crystal & symmetry & case & theory & remark & net spin moment [μB/atom] \\
\hline
rhombohedral titanium iron oxide (TiFe$_3$O$_6$) & R3 & biaxial ε$_∥$ = +2%, (0001) plane & DFT-LDA & - & 0.4 \\
hexagonal SbVSe$_4$ & P$\bar{6}$m2 & - & PBE+D3(BJ) & - & 0.2 \\
monoclinic sodium chromium oxide (NaCrO$_2$) & C2/m & +1.5% [001] uniaxial strain & r2SCAN meta-GGA & - & 0.0 \\
tetragonal Na$_2$Mn$_2$AsSb & P4mm & - & DFT (PBE) & not the ground state & 0.8 \\
trigonal intermetallic CoAlNi & P3m1 & - & revPBE & - & 0.0 \\
orthorhombic copper manganese oxide (Cu$_5$MnO$_4$) & Aea2 & - & PBE+U & - & 0.4 \\
trigonal intermetallic CoNiCu & P3m1 & - & DFT (PBEsol) & - & 0.7 \\
trigonal intermetallic FePtNi & P3m1 & (0001) biaxial strain, ε$_∥$ = +2%, ε$_⊥$ = 0 & DFT-LDA & - & 1.2 \\